Formula  Case  Functional  Remark  Core-level C 1s binding-energy shift (relative to C bonded to 2 H, O and C in gaseous EtOH) [eV]  Initial-state part of the C 1s shift (relative to C bonded to 2 H, O and C in gaseous EtOH) [eV]  Final-state (screening) part of the C 1s shift (relative to C bonded to 2 H, O and C in gaseous EtOH) [eV]
a-SiO2 functionalized with OH at 4.1 groups/nm²  C atom (in a molecule with no bond to the surface; bonded to 2 H, O and C) of intact adsorbed EtOH, 0.69 nm⁻² coverage  r2SCAN ΔSCF on r2SCAN+rVV10 geometries  not checked against measurements; one small patch, and a learned potential made the glass; the surface is metastable, as it has a lower form  -0.19  0.62  -0.81